First-principles data

* Ga4Rh3NiCa2 in P-4m2: r²SCAN 3d-projected electron count per Ni site in the occupied bands 8.9, mean energy of the filled nickel 3d states measured from the Fermi level -1.75 eV, 4d-projected electron count per Rh site in the occupied bands 8.5, mean energy of the filled rhodium 4d states measured from the Fermi level -2.51 eV, 4s-projected electron count per Ga site in the occupied bands 1.3, mean energy of the filled gallium 4s states measured from the Fermi level -6.86 eV
* SnPt6Mn in P4/mmm: r²SCAN 3d-projected electron count per Mn site in the occupied bands 5.5, mean energy of the filled manganese 3d states measured from the Fermi level -2.82 eV, 5d-projected electron count per Pt site in the occupied bands 9.0, mean energy of the filled platinum 5d states measured from the Fermi level -3.38 eV, 5s-projected electron count per Sn site in the occupied bands 1.4, mean energy of the filled tin 5s states measured from the Fermi level -8.08 eV